Calculated properties

Task: estimate the HSE06 result for a Cl_C center in C (carbon) (Fd-3m, cubic) (charge +1, spin 1, about C2v symmetry, nucleus: C with 4 C at 1.52 to 1.54 Å, 3.65 Å from the atom with the most spin, mean of 4 alike).
Answer: principal ¹³C hyperfine value (smallest in size) 6.56 MHz, principal ¹³C hyperfine value (middle in size) 6.70 MHz, principal ¹³C hyperfine value (largest in size) 8.90 MHz and core-polarization part of the isotropic ¹³C hyperfine coupling -0.52 MHz

Q: What does HSE06 give for a Mn_Si center in 4H-silicon carbide (4H polytype, charge 0, spin 3/2, on the hexagonal site of Si, about C3v symmetry, nucleus: C with 4 Si at 1.88 to 1.89 Å, 4.77 Å from the atom with the most spin, mean of 3 alike) (remark: may be spin-contaminated)?
A: The principal ¹³C hyperfine value (smallest in size) is 1.58 MHz, the principal ¹³C hyperfine value (middle in size) is 1.70 MHz, the principal ¹³C hyperfine value (largest in size) is 2.23 MHz and the core-polarization part of the isotropic ¹³C hyperfine coupling is 0.07 MHz.